Computed values

ZrCrP in P4/nmm / r2SCAN meta-GGA / average Bader volume per Zr atom 14.8 Å3 / average Bader volume per Cr atom 11.5 Å3 / average Bader volume per P atom 20.1 Å3